triclinic C₅H₄CdN₁₀ [P1̄] was studied in r²SCAN+rVV10, where its bulk/shear modulus ratio equals 2.32, its longitudinal wave speed cL equals 3.23 km/s, its shear-wave speed cs equals 1.69 km/s, its Debye velocity equals 1.89 km/s, its TD equals 252 K and its lower limit of lattice thermal conductivity equals 0.74 W/(m·K).
monoclinic BaSr₂RhO₆ [P2₁/c] was studied in r2SCAN, where its bulk/shear modulus ratio equals 2.56, its longitudinal wave speed cL equals 5.15 km/s, its shear-wave speed cs equals 2.61 km/s, its Debye velocity equals 2.93 km/s, its TD equals 350 K and its lower limit of lattice thermal conductivity equals 0.93 W/(m·K).
Within r2SCAN, tetragonal Pt₂RhSb [P4/mmm] (remark: metallic, and in good metals electrons carry most of the heat) is found to have a bulk/shear modulus ratio of 3.94, a longitudinal wave speed cL of 4.26 km/s, a shear-wave speed cs of 1.85 km/s, a Debye velocity of 2.09 km/s, a TD of 247 K and a lower limit of lattice thermal conductivity of 0.70 W/(m·K).
Within r2SCAN, BaCuB2O5 [C2] is found to have a bulk/shear modulus ratio of 2.37, a longitudinal wave speed cL of 4.78 km/s, a shear-wave speed cs of 2.48 km/s, a Debye velocity of 2.78 km/s, a TD of 350 K and a lower limit of lattice thermal conductivity of 0.97 W/(m·K).
monoclinic Co₃Se₄O₁₀Cl₂ [C2/m] was studied in r²SCAN+U, where its bulk/shear modulus ratio equals 1.78, its longitudinal wave speed cL equals 4.24 km/s, its shear-wave speed cs equals 2.40 km/s, its Debye velocity equals 2.67 km/s, its TD equals 323 K and its lower limit of lattice thermal conductivity equals 0.83 W/(m·K).
triclinic C₁₄H₂₂Cd₂N₆O₁₂ [P1̄] was studied in r²SCAN+rVV10, where its bulk/shear modulus ratio equals 2.56, its longitudinal wave speed cL equals 3.82 km/s, its shear-wave speed cs equals 1.94 km/s, its Debye velocity equals 2.17 km/s, its TD equals 308 K and its lower limit of lattice thermal conductivity equals 0.97 W/(m·K).
Within r²SCAN+U, Ti17O24N6 [C2] is found to have a bulk/shear modulus ratio of 2.23, a longitudinal wave speed cL of 8.56 km/s, a shear-wave speed cs of 4.54 km/s, a Debye velocity of 5.07 km/s, a TD of 666 K and a lower limit of lattice thermal conductivity of 1.9 W/(m·K).
Hf2MoB6 [P6/mmm] was studied in r2SCAN (remark: metallic, and in good metals electrons carry most of the heat), where its bulk/shear modulus ratio equals 1.25, its longitudinal wave speed cL equals 7.45 km/s, its shear-wave speed cs equals 4.64 km/s, its Debye velocity equals 5.11 km/s, its TD equals 718 K and its lower limit of lattice thermal conductivity equals 2.1 W/(m·K).